Computed values

We ran r²SCAN on BaMnS2 (Pnma) and found that its theoretical least direct gap is 2.07 eV.